With r2SCAN+rVV10, we obtain for RbK3Cu2P2 (Pm) a volume of 26 Å³ per atom.
Calculations on La5As4S (Immm) with r2SCAN+rVV10 yield an energy of formation of -2.0 eV per atom.
With HSE06, we obtain for Ho4Zr3O12 (P-1) (remark: 4f levels left out) a theoretical band gap of 5.8 eV.
Calculations on IrPd3Al4 (R3) with r2SCAN yield a mean Bader charge (Ir) of -3.05 e, a mean Bader charge (Pd) of -1.61 e and a mean Bader charge (Al) of 1.97 e.